{"compound": "ZrCo3B", "space_group": "Pm-3m, No. 221", "system": "with the lattice vectors of ZrRh3B", "method": "r2SCAN", "average nearest-neighbor distance ⟨dNN⟩ [Å]": 2.225, "mean bond length between the Co site and its 2 nearest neighbours [Å]": 2.055}
{"compound": "CdZn2SeTe2", "space_group": "P3m1, No. 156", "method": "PET-MAD-S 1.6 (machine-learned potential)", "modulus of rigidity (Hill average) [GPa]": 19.65, "Young's modulus (Voigt–Reuss–Hill average) [GPa]": 51.51, "c11 [GPa]": 72.81, "c12 [GPa]": 28.77, "c13 [GPa]": 29.78, "c33 [GPa]": 87.53}